Relaxed structures from a DFT study of an ordered monolayer of the carboxylic acid C12H24O2 (R-COOH → RCOO* + ½ H2, R = undecyl) on bare Ag(111)

They can include metastable forms, forms that only their symmetry keeps from distorting, and reference structures, such as a clean host or a free molecule. Many lattices were held, and may come from another functional. Learned potentials proposed many of the starting structures, and made any amorphous part.

A slab (20 Ag, 24 C, 46 H and 4 O atoms), relaxed in rev-vdW-DF2 with the first 10 atoms held:
94
Lattice="-7.2064 2.4964 0 0 -4.9927 0 0 0 42" pbc="T T F"
Ag -2.882 -3.328 1
Ag 0 -3.328 1
Ag -4.324 -0.832 1
Ag -1.441 -0.832 1
Ag -5.765 1.664 1
Ag -1.441 -4.161 3.354
Ag -5.765 -1.664 3.354
Ag -2.883 -1.664 3.354
Ag 0 -1.664 3.354
Ag -4.324 0.832 3.354
Ag -4.34 -2.509 5.744
Ag -1.459 -2.537 5.7
Ag -5.774 -0.033 5.714
Ag -2.911 -0.01 5.74
Ag -0.007 -0.048 5.703
Ag -0.035 -3.407 7.988
Ag -1.465 -0.878 7.989
Ag -2.899 -3.353 8.108
Ag -4.374 -0.863 8.12
Ag -5.799 1.616 8.069
O -3.381 -2.26 10.104
O -5.295 0.444 10.052
O -7.059 -0.979 10.196
O -1.577 -0.878 10.185
C -2.58 -1.459 10.703
C -6.246 -0.146 10.691
C -2.88 -1.087 12.143
H -3.413 -0.118 12.065
C -6.431 0.236 12.149
H -6.923 1.228 12.108
H -1.023 -3.414 12.446
H -4.663 -2.271 12.42
H -1.924 -0.863 12.643
H -5.442 0.406 12.603
C -3.707 -2.089 12.939
C -0.062 -3.244 12.963
H -3.183 -3.062 12.958
H -6.762 -1.73 12.976
H -4.487 -0.644 14.347
C -0.3 -2.774 14.398
H -0.839 -1.807 14.384
C -3.943 -1.607 14.371
H -2.052 -3.995 14.763
H -5.688 -2.821 14.769
H -2.97 -1.385 14.849
H -6.537 -0.071 14.888
C -1.083 -3.775 15.249
C -4.713 -2.596 15.242
H -0.535 -4.735 15.277
H -4.166 1.435 15.279
H -5.5 -1.135 16.627
C -1.325 -3.293 16.679
H -1.883 -2.337 16.654
C -4.941 -2.089 16.666
H -3.967 -1.847 17.13
H -3.05 0.453 17.076
H -6.666 1.671 17.092
H -0.354 -3.06 17.155
C -2.08 0.696 17.55
H -1.516 -0.255 17.584
H -5.132 0.961 17.6
C -5.692 1.915 17.556
H -2.886 -2.85 18.939
H -6.483 -1.609 18.931
C -2.318 -3.799 18.976
C -5.92 -2.56 18.976
H -1.347 -3.549 19.443
H -4.946 -2.309 19.436
H -0.43 -1.304 19.413
H -4.03 -0.06 19.391
H -2.492 -0.753 19.904
C -3.061 0.194 19.86
H -6.098 0.499 19.93
C -6.664 1.448 19.876
H -0.252 -4.556 21.23
H -3.865 -3.336 21.234
C -3.304 0.705 21.281
C -6.898 1.981 21.289
H -1.413 -1.743 21.726
H -5.025 -0.532 21.678
H -2.336 -4.041 21.755
H -5.927 -2.758 21.754
C -0.447 -1.486 22.198
H -3.502 -1.234 22.221
C -4.065 -0.284 22.164
H -7.092 0.062 22.27
H -4.852 1.206 23.547
C -0.688 -0.926 23.599
H -1.218 0.039 23.552
C -4.323 0.24 23.576
H -3.38 0.399 24.122
H -6.944 1.745 24.128
H -1.293 -1.611 24.215
H -4.937 -0.461 24.165

A slab (20 Ag, 24 C, 46 H and 4 O atoms), relaxed in rev-vdW-DF2 with the first 10 atoms held:
94
Lattice="-7.2064 2.4964 0 0 -4.9927 0 0 0 42" pbc="T T F"
Ag -2.882 -3.328 1
Ag 0 -3.328 1
Ag -4.324 -0.832 1
Ag -1.441 -0.832 1
Ag -5.765 1.664 1
Ag -1.441 -4.161 3.354
Ag -5.765 -1.664 3.354
Ag -2.883 -1.664 3.354
Ag 0 -1.664 3.354
Ag -4.324 0.832 3.354
Ag -4.344 -2.514 5.744
Ag -1.465 -2.541 5.7
Ag -0.012 -0.054 5.702
Ag -5.777 -0.039 5.713
Ag -2.916 -0.015 5.74
Ag -0.037 -3.407 7.985
Ag -1.466 -0.877 7.992
Ag -2.9 -3.354 8.111
Ag -4.38 -0.863 8.121
Ag -5.8 1.616 8.066
O -3.417 -2.229 10.094
O -5.327 0.469 10.058
O -7.09 -0.957 10.194
O -1.604 -0.859 10.189
C -2.614 -1.435 10.7
C -6.28 -0.124 10.693
C -2.919 -1.066 12.141
H -3.455 -0.099 12.062
H -6.964 1.246 12.112
C -6.471 0.255 12.152
H -1.061 -3.401 12.435
H -4.701 -2.253 12.408
H -1.965 -0.839 12.644
H -5.484 0.425 12.609
C -3.747 -2.071 12.933
C -0.105 -3.229 12.959
H -3.222 -3.045 12.951
H -6.801 -1.714 12.974
H -4.539 -0.63 14.34
C -0.354 -2.763 14.393
H -0.899 -1.799 14.378
C -3.992 -1.592 14.365
H -2.099 -3.999 14.739
H -5.733 -2.819 14.748
H -3.022 -1.369 14.849
H -6.595 -0.055 14.89
C -1.136 -3.772 15.234
C -4.764 -2.587 15.229
H -0.58 -4.729 15.264
H -4.21 1.448 15.269
H -1.956 -2.343 16.636
H -5.568 -1.132 16.613
C -1.394 -3.296 16.664
C -5.007 -2.086 16.653
H -3.116 0.439 17.041
H -0.428 -3.059 17.15
H -4.038 -1.843 17.128
H -6.732 1.665 17.055
C -2.153 0.687 17.526
C -5.765 1.913 17.532
H -1.584 -0.261 17.568
H -5.202 0.961 17.581
C -2.409 -3.805 18.947
H -2.977 -2.856 18.901
H -6.578 -1.615 18.899
C -6.013 -2.565 18.95
H -1.444 -3.553 19.426
H -5.045 -2.313 19.424
H -0.529 -1.308 19.365
H -4.129 -0.062 19.353
C -3.163 0.192 19.828
C -6.768 1.439 19.839
H -2.596 -0.757 19.879
H -6.204 0.489 19.893
H -0.37 -4.574 21.196
H -3.972 -3.331 21.19
C -3.412 0.709 21.245
C -7.015 1.964 21.253
H -5.136 -0.526 21.647
H -2.446 -4.035 21.722
H -6.048 -2.776 21.728
H -1.531 -1.766 21.664
C -0.571 -1.511 22.147
C -4.177 -0.272 22.133
H -0.008 -2.46 22.215
H -3.613 -1.221 22.202
H -1.357 -0.002 23.51
C -4.438 0.269 23.538
H -4.965 1.236 23.497
C -0.827 -0.967 23.552
H -5.056 -0.424 24.134
H -3.496 0.431 24.086
H -7.089 1.697 24.093
H -1.439 -1.66 24.152

A slab (20 Ag, 24 C, 46 H and 4 O atoms), relaxed in rev-vdW-DF2 with the first 10 atoms held:
94
Lattice="-7.2064 2.4964 0 0 -4.9927 0 0 0 42" pbc="T T F"
Ag -2.882 -3.328 1
Ag 0 -3.328 1
Ag -4.324 -0.832 1
Ag -1.441 -0.832 1
Ag -5.765 1.664 1
Ag -1.441 -4.161 3.354
Ag -5.765 -1.664 3.354
Ag -2.883 -1.664 3.354
Ag 0 -1.664 3.354
Ag -4.324 0.832 3.354
Ag -4.34 -2.52 5.723
Ag -1.45 -2.539 5.723
Ag -5.784 -0.022 5.742
Ag -2.909 -0.021 5.698
Ag -0.022 -0.027 5.713
Ag -2.925 -3.35 8.043
Ag -1.457 -0.875 8.014
Ag -0.037 -3.354 8.094
Ag -4.361 -0.828 8.062
Ag -5.82 1.659 8.055
O -2.947 -0.889 9.911
O -2.615 -3.663 10.234
O -5.734 -2.949 10.217
O -6.653 -0.864 10.25
C -2.63 0.136 10.633
C -6.053 -1.851 10.784
H -1.209 -0.673 11.968
C -2.189 -0.162 12.057
H -4.668 -2.217 12.332
C -5.67 -1.76 12.254
H -5.013 0.298 12.352
H -1.397 -3.199 12.454
H -2.87 -0.918 12.479
H -6.343 -2.449 12.797
H -6.691 0.066 12.814
C -2.095 -3.909 12.928
H -3.077 -3.403 12.925
C -5.686 -0.381 12.904
H -0.694 -4.683 14.396
C -1.682 -4.184 14.372
H -4.28 -0.964 14.442
C -5.278 -0.486 14.377
H -0.917 -2.197 14.734
H -4.534 1.529 14.664
H -2.388 0.096 14.837
H -5.966 -1.183 14.893
C -5.243 0.833 15.146
H -6.234 1.325 15.087
C -1.629 -2.903 15.202
H -2.616 -2.402 15.155
C -4.861 0.647 16.616
H -0.261 -3.616 16.719
C -1.248 -3.116 16.665
H -3.873 0.148 16.673
H -4.097 -2.348 16.944
H -0.485 -1.12 16.991
H -1.963 -3.815 17.136
H -5.572 -0.051 17.095
C -4.814 -3.045 17.415
H -5.8 -2.543 17.355
H -2.188 -1.315 17.403
C -1.202 -1.816 17.465
H -3.456 -3.747 18.946
C -4.441 -3.245 18.885
C -0.827 -2.012 18.933
H -7.047 -0.014 18.994
H -3.683 -1.246 19.21
H -0.07 -0.012 19.252
H -1.542 -2.71 19.407
H -5.159 1.05 19.356
H -5.383 -1.446 19.626
C -4.396 -1.945 19.685
C -0.785 -0.708 19.728
H -1.771 -0.209 19.665
H -3.03 -2.636 21.213
C -4.017 -2.138 21.154
C -0.408 -0.9 21.197
H -6.625 1.101 21.256
H -3.269 -0.137 21.448
H -6.869 -1.394 21.497
H -4.73 -2.835 21.633
H -1.118 -1.599 21.674
H -1.352 -4.099 21.949
C -3.969 -0.832 21.945
H -4.959 -0.341 21.9
C -0.361 -4.588 21.992
C -3.561 -1.022 23.405
H -6.184 -2.803 23.52
C -7.156 -2.287 23.451
H -2.589 -1.538 23.479
H -3.468 -0.057 23.93
H -4.298 -1.631 23.951
H -7.064 -1.324 23.979
H -0.686 -0.403 23.995

A slab (12 Ag, 12 C, 23 H and 2 O atoms), relaxed in rev-vdW-DF2 with the first 6 atoms held:
49
Lattice="-4.3238 2.4964 0 0 -4.9927 0 0 0 42" pbc="T T F"
Ag 0 -3.328 1
Ag -1.441 -0.832 1
Ag -2.882 1.664 1
Ag -2.883 -1.664 3.354
Ag 0 -1.664 3.354
Ag -1.441 0.832 3.354
Ag -4.301 -2.509 5.723
Ag -1.447 -2.498 5.736
Ag -2.892 -0.002 5.739
Ag -1.425 -0.875 8.039
Ag -2.866 -3.337 8.117
Ag -4.289 -0.817 8.059
O -0.665 -4.519 9.901
O -2.732 1.261 10.39
C -1.64 0.715 10.714
H -2.648 -1.508 11.996
C -1.414 0.271 12.147
H -0.434 -0.229 12.182
C -2.507 -0.657 12.689
H -3.471 -0.116 12.718
H -1.351 -3.812 12.774
H -3.305 -2.984 14.03
H -1.143 -1.671 14.02
C -2.128 -1.167 14.081
C -3.134 -2.129 14.711
H -4.115 -1.626 14.816
H -1.976 -0.304 14.759
H -1.693 -3.146 15.962
H -3.836 0.517 16.043
C -2.677 -2.649 16.074
C -3.657 1.37 16.726
H -2.501 -1.793 16.755
H -0.317 -0.63 16.849
H -2.2 0.345 17.953
H -0.011 -3.479 18.063
C -3.18 0.846 18.079
C -4.161 -0.121 18.737
H -0.822 -2.121 18.845
H -2.993 1.7 18.758
H -2.725 -1.14 20.002
C -3.705 -0.632 20.104
H -0.547 0.046 20.087
C -0.381 -4.081 20.755
H -1.36 -3.573 20.836
H -3.529 0.228 20.778
H -3.3 -2.604 22.079
C -4.266 -2.073 22.134
H -0.679 -0.267 22.574
H -4.139 -1.227 22.83

A slab (12 Ag, 12 C, 23 H and 2 O atoms), relaxed in rev-vdW-DF2 with the first 6 atoms held:
49
Lattice="-4.3238 2.4964 0 0 -4.9927 0 0 0 42" pbc="T T F"
Ag 0 -3.328 1
Ag -1.441 -0.832 1
Ag -2.882 1.664 1
Ag -2.883 -1.664 3.354
Ag 0 -1.664 3.354
Ag -1.441 0.832 3.354
Ag -4.302 -2.506 5.74
Ag -1.449 -2.504 5.727
Ag -2.897 0.005 5.736
Ag -0.009 -3.309 8.046
Ag -1.448 -0.843 8.028
Ag -2.887 -3.319 8.149
O -0.255 -3.842 10.156
O -2.529 1.134 10.315
C -1.356 -4.037 10.776
H -2.445 -1.292 12.036
C -1.192 0.465 12.207
H -0.213 -0.039 12.251
C -2.289 -0.453 12.739
H -1.105 -3.625 12.844
H -3.251 0.089 12.778
H -3.088 -2.79 14.085
H -0.923 -1.491 14.051
C -1.903 -0.978 14.125
C -2.909 -1.932 14.762
H -1.735 -0.121 14.807
H -3.887 -1.424 14.871
H -1.472 -2.959 16.011
C -2.45 -2.452 16.125
H -3.63 0.727 16.108
H -2.263 -1.595 16.801
C -3.44 1.583 16.784
H -0.093 -0.405 16.905
H -1.991 0.554 18.021
H -4.142 -0.754 18.136
C -2.968 1.064 18.142
H -2.776 -3.071 18.815
C -3.958 0.11 18.805
H -0.613 -1.879 18.913
H -2.524 -0.908 20.072
H -0.349 -4.71 20.169
C -3.502 -0.397 20.174
C -0.178 -3.841 20.832
H -3.322 0.466 20.844
H -1.156 -3.331 20.915
H -3.091 -2.356 22.155
C -4.058 -1.828 22.212
H -0.468 -0.022 22.657
H -3.93 -0.98 22.905

A slab (12 Ag, 12 C, 23 H and 2 O atoms), relaxed in rev-vdW-DF2 with the first 6 atoms held:
49
Lattice="-4.3238 2.4964 0 0 -4.9927 0 0 0 42" pbc="T T F"
Ag 0 -3.328 1
Ag -1.441 -0.832 1
Ag -2.882 1.664 1
Ag -2.883 -1.664 3.354
Ag 0 -1.664 3.354
Ag -1.441 0.832 3.354
Ag -1.438 -2.508 5.742
Ag -2.885 0.021 5.727
Ag -0.001 -0.009 5.738
Ag -1.413 -0.808 8.046
Ag -2.889 -3.322 8.118
Ag -0.035 -3.314 8.063
O -2.915 -0.83 9.894
O -2.745 -3.029 10.406
C -2.755 -1.808 10.724
H -0.376 -1.544 12.049
C -2.541 -1.408 12.172
H -2.62 -0.312 12.228
H -1.155 -2.977 12.744
C -1.187 -1.872 12.728
H -3.36 -1.845 12.773
C -0.96 -1.303 14.131
H -1.023 -0.197 14.082
H -3.121 1.093 14.108
H -1.792 -1.616 14.793
C -3.956 0.803 14.775
H -3.898 -0.299 14.87
H -3.811 -2.446 16.047
C -3.754 1.445 16.148
H -1.591 -3.644 16.153
H -0.27 -1.333 16.813
C -2.433 1.07 16.817
H -2.376 -0.032 16.926
H -2.291 -2.166 18.074
H -0.077 -3.37 18.194
C -2.238 -3.268 18.185
H -3.082 1.449 18.846
C -0.92 -3.647 18.857
H -0.869 0.244 18.959
H -0.757 -1.902 20.136
C -0.715 -3.006 20.231
H -2.881 -0.63 20.224
H -1.554 -3.284 20.897
C -3.72 -0.913 20.888
H -3.682 -2.016 20.965
H -3.526 0.806 22.221
C -3.514 -0.297 22.27
H -2.551 -0.602 22.71
H -4.314 -0.605 22.964

A slab (28 Ag, 24 C, 46 H and 4 O atoms), relaxed in rev-vdW-DF2 with the first 14 atoms held:
102
Lattice="-10.089 -2.4964 0 0 -4.9927 0 0 0 42" pbc="T T F"
Ag -7.206 -5.825 1
Ag -4.324 -5.825 1
Ag -8.648 -3.328 1
Ag -5.765 -3.328 1
Ag -2.882 -3.328 1
Ag 0 -3.328 1
Ag -1.441 -0.832 1
Ag -8.648 -6.657 3.354
Ag -7.206 -4.161 3.354
Ag -4.324 -4.161 3.354
Ag -1.441 -4.161 3.354
Ag -5.765 -1.664 3.354
Ag -2.883 -1.664 3.354
Ag 0 -1.664 3.354
Ag -8.667 -5.006 5.742
Ag -5.799 -5.021 5.708
Ag -2.922 -5.024 5.738
Ag -0.029 -4.995 5.736
Ag -7.268 -2.513 5.746
Ag -4.356 -2.508 5.683
Ag -1.458 -2.493 5.723
Ag -5.793 -3.395 7.979
Ag -2.909 -3.328 8.025
Ag -7.237 -5.84 8.109
Ag -4.349 -5.821 8.082
Ag -0.04 -3.354 8.068
Ag -8.686 -3.331 8.14
Ag -1.498 -0.799 8.09
O -4.807 -2.15 9.929
O -9.488 -4.544 10.041
O -6.873 -6.285 10.318
O -1.35 -0.93 10.352
C -5.911 -2.072 10.596
C -0.458 -1.757 10.717
H -4.481 -4.427 11.328
H -6.894 -3.739 11.429
H -1.482 -3.283 11.732
C -6.094 -3.039 11.748
H -9.117 -6.378 11.855
C -0.71 -2.532 12.003
C -4.852 -3.814 12.171
H -4.037 -3.11 12.418
C -9.592 -5.734 12.616
H -6.518 -2.472 12.594
H -1.197 -1.851 12.721
H -8.826 -4.986 12.896
H -5.945 -5.428 13.103
H -3.479 -1.061 13.095
C -5.151 -4.705 13.374
H -0.651 -4.814 13.555
C -9.981 -6.558 13.847
H -8.299 -2.913 13.751
C -3.932 -5.452 13.907
H -3.158 -4.72 14.211
H -5.575 -4.089 14.19
C -8.792 -2.266 14.501
H -0.386 -3.41 14.594
H -8.037 -6.502 14.796
H -5.021 -2.113 14.775
H -2.55 -2.65 14.969
C -4.281 -1.354 15.094
H -9.885 -3.894 15.42
H -7.41 -4.384 15.607
C -9.156 -3.115 15.72
C -3.083 -2.052 15.733
H -4.793 -5.738 15.865
H -2.358 -1.291 16.085
C -7.939 -3.775 16.366
H -4.177 -3.737 16.534
H -9.675 -2.488 16.47
H -7.22 -2.99 16.676
H -1.71 -4.184 16.901
C -3.488 -2.951 16.9
H -8.969 -5.459 17.255
H -6.487 -5.869 17.454
C -8.273 -4.657 17.569
C -2.313 -3.602 17.626
H -4.075 -2.355 17.625
H -1.639 -2.815 18.018
C -7.033 -5.276 18.214
H -8.821 -4.06 18.325
H -3.398 -5.321 18.364
H -6.339 -4.469 18.521
C -2.753 -4.517 18.769
H -0.948 -0.71 18.835
H -8.01 -1.996 19.109
H -5.522 -2.334 19.3
C -7.337 -6.166 19.419
C -1.59 -5.141 19.541
H -3.393 -3.947 19.471
H -0.954 -4.337 19.955
C -6.079 -1.758 20.062
H -7.899 -5.583 20.175
H -2.674 -1.896 20.268
H -5.41 -5.924 20.365
C -2.055 -1.074 20.665
H -7.031 -3.492 20.98
H -1.207 -1.524 21.205
C -6.374 -2.653 21.264
H -2.668 -5.517 21.399
H -5.451 -3.08 21.688
H -6.882 -2.089 22.063

A slab (28 Ag, 24 C, 46 H and 4 O atoms), relaxed in rev-vdW-DF2 with the first 14 atoms held:
102
Lattice="-5.7651 -4.9927 0 1.4413 -7.4891 0 0 0 42" pbc="T T F"
Ag -4.324 -10.818 1
Ag -2.882 -8.321 1
Ag 0 -8.321 1
Ag -4.324 -5.825 1
Ag -1.441 -5.825 1
Ag -2.882 -3.328 1
Ag 0 -3.328 1
Ag -4.324 -9.153 3.354
Ag -1.441 -9.153 3.354
Ag -2.883 -6.657 3.354
Ag 0 -6.657 3.354
Ag -4.324 -4.161 3.354
Ag -1.441 -4.161 3.354
Ag 0 -1.664 3.354
Ag -2.897 -9.95 5.731
Ag -1.476 -7.458 5.734
Ag 1.413 -7.481 5.692
Ag -2.908 -4.982 5.704
Ag -0.034 -4.986 5.708
Ag -1.473 -2.492 5.714
Ag -4.35 -7.495 5.751
Ag -4.355 -10.804 8.025
Ag -0.012 -8.32 7.996
Ag -4.366 -5.813 8.044
Ag -2.968 -3.324 8.043
Ag -1.48 -5.787 8.09
Ag -0.002 -3.316 8.082
Ag -2.902 -8.287 8.163
O -0.843 -4.488 10.034
O -0.118 -8.28 10.187
O -2.283 -7.58 10.27
O -2.935 -3.64 10.276
C -1.788 -3.939 10.724
C -1.13 -7.778 10.782
H 0.61 -5.896 11.748
H 0.004 -2.13 11.699
H 0.682 -3.712 12.089
H 1.259 -7.482 12.153
C -0.9 -7.364 12.229
C -1.484 -3.622 12.176
C 0.489 -6.748 12.443
C -0.102 -2.993 12.381
H -1.708 -6.679 12.527
H -2.284 -2.965 12.552
H -1.554 -4.566 12.747
H -1.012 -8.271 12.854
H -3.449 -9.893 13.371
H -4.078 -6.131 13.364
H -3.51 -7.731 13.841
H -4.323 -4.006 13.837
C 0.106 -2.539 13.825
C 0.732 -6.286 13.878
C -3.626 -10.717 14.09
C -4.266 -6.959 14.076
H -0.657 -1.782 14.089
H -0.015 -5.521 14.162
H -0.067 -3.389 14.514
H 0.57 -7.132 14.575
H -1.765 -8.865 15.042
H -2.437 -5.112 15.061
C -3.381 -10.221 15.516
H -1.914 -6.727 15.535
C -4.061 -6.467 15.508
H -2.672 -2.99 15.507
H -4.802 -5.679 15.738
C -1.967 -9.691 15.751
H -4.115 -9.432 15.763
C -2.652 -5.937 15.768
H -3.582 -11.046 16.227
H -4.276 -7.293 16.212
H -0.117 -7.845 16.682
H -0.815 -4.092 16.717
H -1.019 -1.966 17.148
C -1.726 -9.196 17.178
H -0.283 -5.704 17.186
C -2.43 -5.443 17.198
C -0.31 -8.666 17.399
H -2.457 -8.403 17.419
C -1.016 -4.914 17.432
H -3.164 -4.649 17.43
H -1.928 -10.016 17.895
H -2.64 -6.264 17.911
H -4.267 -11.754 18.27
H -4.977 -8.01 18.328
H -5.1 -5.857 18.712
H -4.379 -9.604 18.773
C -0.045 -8.164 18.818
C -0.765 -4.416 18.855
C 0.64 -3.844 19.046
C -0.08 -0.099 18.992
H -0.794 -7.393 19.08
H -1.515 -3.644 19.112
H -1.642 -1.5 19.539
H -0.93 -5.243 19.572
C -4.116 -12.076 20.404
C -4.851 -8.338 20.464
H -3.856 -7.87 20.544
H -4.568 -4.104 20.469
H 0.895 -6.348 20.722
H 0.165 -2.597 20.769
H -5.573 -5.411 21.135
H -4.893 -9.161 21.194

A slab (28 Ag, 24 C, 46 H and 4 O atoms), relaxed in rev-vdW-DF2 with the first 14 atoms held:
102
Lattice="-10.089 -2.4964 0 0 -4.9927 0 0 0 42" pbc="T T F"
Ag -7.206 -5.825 1
Ag -4.324 -5.825 1
Ag -8.648 -3.328 1
Ag -5.765 -3.328 1
Ag -2.882 -3.328 1
Ag 0 -3.328 1
Ag -1.441 -0.832 1
Ag -8.648 -6.657 3.354
Ag -7.206 -4.161 3.354
Ag -4.324 -4.161 3.354
Ag -1.441 -4.161 3.354
Ag -5.765 -1.664 3.354
Ag -2.883 -1.664 3.354
Ag 0 -1.664 3.354
Ag -8.652 -4.991 5.725
Ag -7.231 -2.5 5.73
Ag -4.345 -2.511 5.718
Ag -1.473 -2.509 5.703
Ag -0.018 -0.016 5.69
Ag -5.784 -5.021 5.77
Ag -2.926 -5.004 5.751
Ag -5.801 -3.352 8.042
Ag -0.039 -3.333 7.983
Ag -7.23 -5.83 8.121
Ag -4.307 -5.849 8.137
Ag -2.855 -3.353 8.084
Ag -8.664 -3.34 8.082
Ag -1.451 -0.86 8.052
O -4.983 -2.088 10.027
O -9.414 -2.527 10.074
O -7.98 -5.763 10.259
O -3.152 -3.397 10.324
C -8.962 -6.47 10.659
C -4.288 -2.956 10.682
H -5.576 -4.395 11.47
H -0.188 -2.596 11.548
H -1.253 -4.894 11.779
C -9.709 -5.982 11.889
C -4.941 -3.588 11.897
H -6.432 -2.035 12.122
C -0.562 -4.493 12.541
H -4.162 -4.093 12.488
H -8.965 -5.595 12.607
C -5.813 -2.681 12.767
H -10.069 -2.855 12.927
H -7.401 -4.1 13.042
H -1.988 -3.038 13.254
H -5.169 -2.01 13.369
H -2.914 -5.373 13.698
C -1.367 -3.855 13.673
C -6.7 -3.529 13.682
H -8.083 -6.942 14.239
H -6.08 -4.287 14.2
C -2.261 -4.843 14.422
H -0.68 -3.372 14.397
C -7.491 -2.746 14.729
H -9.136 -4.142 14.845
H -1.635 -0.636 14.887
H -3.742 -3.382 15.026
H -6.79 -2.228 15.412
H -4.704 -5.649 15.541
C -3.121 -4.173 15.493
C -8.422 -3.653 15.537
H -7.83 -4.475 15.987
H -9.8 -7.107 16.196
H -2.461 -3.648 16.213
C -4.026 -5.141 16.255
C -9.205 -2.937 16.637
H -0.735 -1.875 16.706
H -3.41 -0.95 16.707
H -5.457 -3.646 16.896
C -4.854 -4.459 17.345
H -8.495 -2.457 17.339
H -6.487 -5.876 17.386
C -0.039 -1.381 17.414
H -9.527 -4.692 17.863
C -5.775 -5.417 18.1
H -1.448 -4.861 18.06
H -4.17 -3.965 18.064
H -5.179 -6.254 18.512
C -0.85 -0.685 18.509
H -2.467 -2.123 18.552
H -7.131 -3.889 18.819
H -8.213 -6.132 19.225
C -6.557 -4.744 19.229
H -0.16 -0.196 19.224
C -1.777 -1.635 19.269
H -1.18 -2.453 19.718
H -3.176 -5.111 19.913
C -7.513 -5.69 19.959
H -5.846 -4.31 19.96
H -6.94 -6.537 20.38
H -4.243 -2.372 20.398
C -2.594 -0.944 20.362
H -8.895 -4.156 20.667
H -1.903 -5.463 21.085
C -8.306 -4.998 21.068
C -3.534 -1.898 21.098
H -9.004 -5.692 21.564
H -2.971 -2.707 21.593
H -7.632 -4.592 21.841
H -4.124 -1.378 21.869
